DFT results

We ran r2SCAN with HSE06 band edges on a Cd-site vacancy (V(Cd)) in CdSiAsP [Cc] and found that its ε(0/2+) − Ev is 0.14 eV, its Ec − ε(0/2+) is 1.67 eV, its ε(−/0) − Ev is 0.18 eV, its Ec − ε(−/0) is 1.64 eV, its ε(2−/−) − Ev is 0.21 eV and its Ec − ε(2−/−) is 1.60 eV.
We ran PBE0 on a Nb–La defect pair (Nb(Zr)–La(Zr)) in baddeleyite (ZrO₂) (remark: the host may rearrange around La_Zr–Nb_Zr(+2)) and found that its ε(+/2+) − Ev is 0.65 eV.